Computed values

| Crystal | Symmetry | System | Method | Result |
|---|---|---|---|---|
| trigonal TiNb3Co8 | #156 | neutral Co vacancy defect (Vac_Co) (site 2 of 4), 36-atom supercell | PBEsol+DMFT | largest lasting moment of a d shell in the paramagnet 0.455 μB; largest instantaneous moment of a d shell 1.772 μB |
| FePt | C2/m | (100) surface, 4.3 Å film | PBEsol+DMFT | largest lasting moment of a d shell in the paramagnet 2.793 μB; largest instantaneous moment of a d shell 2.949 μB |
| monoclinic CoAg3Cu2 | #12 | (100)-oriented surface, 8.2 Å thick film | PBEsol+DMFT | largest lasting moment of a d shell in the paramagnet 1.293 μB; largest instantaneous moment of a d shell 1.707 μB; mass enhancement of the quasiparticles 3.554 |
| monoclinic YNiZn3 | #11 | (010)-oriented surface, 6.0 Å thick film | PBEsol+DMFT | largest lasting moment of a d shell in the paramagnet 0.046 μB; largest instantaneous moment of a d shell 0.912 μB; mass enhancement of the quasiparticles 1.072 |
| FeBi2 | I4/mcm | (101) surface, 6.5 Å film | PBEsol+DMFT | largest lasting moment of a d shell in the paramagnet 2.229 μB; largest instantaneous moment of a d shell 2.522 μB |
| tetragonal La2CoPdGe2N2 | #115 | - | PBEsol+DMFT | largest lasting moment of a d shell in the paramagnet 0.223 μB; largest instantaneous moment of a d shell 1.432 μB; mass enhancement of the quasiparticles 1.272 |
| β-SeO2 | Pmc21 | Fe substituting for Se (site 1 of 2), 25% Fe | PBEsol+DMFT | largest lasting moment of a d shell in the paramagnet 3.782 μB; largest instantaneous moment of a d shell 3.905 μB |
| monoclinic Hf2Ti3VN6 | #6 | substitutional F on the N site (F_N) (next to 2 Hf, 2 Ti and 2 V), site fraction 1/12 | PBEsol+DMFT | largest lasting moment of a d shell in the paramagnet 1.991 μB; largest instantaneous moment of a d shell 2.451 μB |
| LiBa2RuO6 | Fm-3m | (110) surface, 5.6 Å film | PBEsol+DMFT | largest lasting moment of a d shell in the paramagnet 0.629 μB; largest instantaneous moment of a d shell 1.756 μB |
| hexagonal Fe6AlGe | #187 | neutral Fe vacancy defect (Vac_Fe) (site 1 of 2), 24-atom supercell | PBEsol+DMFT | largest lasting moment of a d shell in the paramagnet 1.727 μB; largest instantaneous moment of a d shell 2.308 μB |
| monoclinic Cr2Ag2SbS6 | #12 | substitutional Mn on the Cr site (Mn_Cr), site fraction 1/6 | PBEsol+DMFT | largest lasting moment of a d shell in the paramagnet 3.997 μB; largest instantaneous moment of a d shell 4.112 μB |
| orthorhombic Fe4CoNi3B4 | #38 | - | PBEsol+DMFT | largest lasting moment of a d shell in the paramagnet 1.163 μB; largest instantaneous moment of a d shell 2.039 μB |
| monoclinic Ca2MgRuO6 | #12 | neutral antisite Mg on the Ru sublattice (Mg_Ru), 40-atom supercell | PBEsol+DMFT | largest lasting moment of a d shell in the paramagnet 0.550 μB; largest instantaneous moment of a d shell 1.744 μB |
| cubic MnCr3Pt12 | #229 | - | PBEsol+DMFT | largest lasting moment of a d shell in the paramagnet 3.906 μB; largest instantaneous moment of a d shell 4.019 μB |
| CoPt | I41/amd | (110) surface, 9.2 Å film | PBEsol+DMFT | largest lasting moment of a d shell in the paramagnet 1.782 μB; largest instantaneous moment of a d shell 1.965 μB |
| chalcopyrite zinc tin phosphide | #122 | substitutional Ni on the Sn site (Ni_Sn), site fraction 1/10 | PBEsol+DMFT | largest lasting moment of a d shell in the paramagnet 0.173 μB; largest instantaneous moment of a d shell 0.941 μB |